Simulation summary

When half-Heusler ZrNiSn is calculated with r2SCAN, the Bader partial charge averaged over Zr sites is 1.56 e, the Bader partial charge averaged over Ni sites is -1.14 e and the Bader partial charge averaged over Sn sites is -0.42 e.